## NbRuBi in F-43m
optB88-vdW results
calculated smallest direct gap: 1.436 eV

## γ-InSe in R3m
r2SCAN+rVV10 results
calculated smallest direct gap: 0.800 eV
experiment: smallest direct gap = 1.35 eV (rhombohedral)